At the optB88-vdW//r2SCAN+rVV10 level, the reaction [C4H9S]* + TiI4 → I* + [C4H9S]TiI3 at a full inhibitor layer of butanethiol (bound by BuSH → C4H9S* + ½ H2; 6.1 per nm²) on clean Cu(111) (simulation cell cross-section 1.48 nm²) (remark: not checked against measurements) shows a reaction energy (from the separated reactants to the adsorbed products) of -0.48 eV. At the optB88-vdW//r2SCAN+rVV10 level, the reaction Ge-H* + SiH3Cl → Ge-SiH3* + HCl on Si0.5Ge0.5(100)-(2×1), with one H on each dimer atom (1.22 nm² cell) (remark: not checked against measurements; one random arrangement of the alloy) shows a reaction energy (from the separated reactants to the adsorbed products) of 0.24 eV, a reaction energy (from the separated reactants to the separated products) of 0.42 eV and a desorption energy of the gaseous product of 0.19 eV. At the transition-state theory on rev-vdW-DF2//r2SCAN+rVV10 level, the reaction MoO2Br* + H2 → MoHOBr(OH)* on hydroxylated monoclinic ZrO2(-111), with 4.5 bridging OH per nm², carrying the product of O-H* + MoO2Br2 → O-MoO2Br* + HBr (1.33 nm² periodic slab, gas held at 10 Pa) (remark: not checked against measurements; with estimated vibrations) shows a log10 of the rate constant of the reaction from the adsorbed state in s⁻¹ (250 °C) of -4.8. At the transition-state theory on optB88-vdW//r2SCAN+rVV10 level, RuO4 adsorbed on hydroxylated monoclinic HfO2(-111), with 2.3 terminal OH and 2.3 bridging OH per nm² (1.31 nm² cell) (remark: not checked against measurements) shows a Arrhenius activation energy of molecular desorption (250 °C) of 1.12 eV, a log10 of the rate constant of molecular desorption in s⁻¹ (150 °C) of 4.4, a log10 of the rate constant of molecular desorption in s⁻¹ (250 °C) of 7.0, a log10 of the rate constant of molecular desorption in s⁻¹ (350 °C) of 8.7 and a log10 of the rate constant of molecular desorption in s⁻¹ (450 °C) of 9.9. At the optB88-vdW//r2SCAN+rVV10 level, the reaction O-H* + Ru(EtCp)2 → O-Ru(EtCp)* + EtCpH (Ru(EtCp)2 = bis(ethylcyclopentadienyl)ruthenium) at a full inhibitor layer of octylphosphonic acid (bound by OctPO3H2 + OH* → PC8H18O3* + H2O; 4.1 per nm²), less one molecule per cell, on amorphous SiO2 with 4.1 OH per 100 Å² of surface (simulation cell cross-section 1.45 nm²) (remark: not checked against measurements; from a constrained structure, not a true saddle; one patch of a glass that a learned potential made; the reference layer relaxed to a lower form; the slab has a lower form) shows a transition-state energy (relative to the separated reactants) of 2.42 eV and an activation barrier (from the adsorbed state) of 3.43 eV. At the r2SCAN+rVV10 level, the reaction O-H* + MoF6 → O-MoF5* + HF (with that O pulled off the surface in the product's settled form) on (0001)-oriented hexagonal La2O3 with a hydroxyl-terminated surface carrying 10.0 OH sites per nm² (simulation cell cross-section 1.20 nm²) (remark: not checked against measurements; the slab has a lower form; the surface has many forms, and lower ones may exist) shows a reaction energy (from the separated reactants to the separated products) of -2.27 eV and a reaction energy (from the separated reactants to the separated products, with the surface annealed) of -2.38 eV. At the rev-vdW-DF2//r2SCAN+rVV10 level, the reaction [C4H9S]* + MoO2Cl2 → Cl* + [C4H9S]MoO2Cl at a full inhibitor layer of butanethiol (bound by BuSH → C4H9S* + ½ H2; 6.1 per nm²), less one molecule per cell, on clean W(110) (simulation cell cross-section 1.48 nm²) (remark: not checked against measurements; the reference layer relaxed to a lower form) shows a reaction energy (from the separated reactants to the separated products) of 0.85 eV. According to transition-state theory on rev-vdW-DF2//r2SCAN+rVV10, bis(ethylcyclopentadienyl)ruthenium adsorbed on a full inhibitor layer of 3-hexyne (bound by hexyne + H* → C6H11*; 2.8 per nm²), less one molecule per cell, on wurtzite CoO(0001) with 5.7 bridging OH per nm² (a model of cobalt's native oxide) (1.40 nm² cell) (remark: not checked against measurements; this method nearly closes the oxide's gap; with estimated vibrations) has a Arrhenius activation energy of molecular desorption (250 °C) of 0.70 eV, a log10 of the rate constant of molecular desorption in s⁻¹ (150 °C) of 9.8, a log10 of the rate constant of molecular desorption in s⁻¹ (250 °C) of 11.5 and a log10 of the rate constant of molecular desorption in s⁻¹ (350 °C) of 12.5.